DFT results

| compound | symmetry | system | theory | result |
|---|---|---|---|---|
| orthorhombic CsAsO₃ | #36 | - | r2SCAN | net magnetic moment μ 0.00 Bohr magnetons per atom |
| YMgAl | P-62m | wavelength: 532, thickness: 10 | r2SCAN | chroma C* 5; solar absorptance α_s (flat surface) 39 %; visible light transmission (VLT) at 10 nm film thickness 19 %; photon-energy span of the hyperbolic band 0.00 eV; variation of reflectance R with polarisation at 532 nm 8 points |
| tetragonal Ti₂OsC | #107 | - | r2SCAN | crystallographic density D_x 9.56 g/cm3; decomposition energy (negative if stable) 130 meV/atom; cohesive energy E_c 7.04 eV atom⁻¹; electronic density of states at the Fermi level N(E_F) 0.11 per eV per atom |
| Mn4SeS3 | P4/mmm | - | r2SCAN+rVV10 | maximum local magnetic moment 4.30 μ_B; saturation magnetisation μ_0M_s 0.00 T; energy of the lowest non-ferromagnetic order relative to the ferromagnetic state -113 meV per magnetic atom |
| tetragonal ordered LiMg₀.₅Cd₀.₅Sb | #115 | - | a calculation of effective masses (r2SCAN on HSE06's structure, without spin-orbit coupling) | minimum eigenvalue of the hole effective-mass tensor 0.37 mₑ; hole effective mass in the heaviest direction 0.42 mₑ; separation ΔE between the top valence band and the next lower band at the hole band edge 0.00 eV; minimum interband spacing to the next-higher band over near-edge electron states 0.00 eV; minimum splitting between the top two valence bands near the VBM 0.00 eV; average effective mass of the heavier carrier (r2SCAN) 0.38 mₑ |
| tetragonal BaIrGe₂Sb | #107 | - | r2SCAN | net magnetic moment μ 0.00 Bohr magnetons per atom |
| hexagonal HfSe | #194 | - | PBE | net magnetic moment μ 0.00 Bohr magnetons per atom |
| hexagonal KYO₂ | #194 | - | G0W0 with the Bethe-Salpeter equation (from r2SCAN) | calculated optical energy gap from BSE on top of G0W0 5.81 eV; lowest direct exciton energy (G0W0+BSE) 5.81 eV; calculated binding energy of the exciton associated with the optical gap 0.65 eV |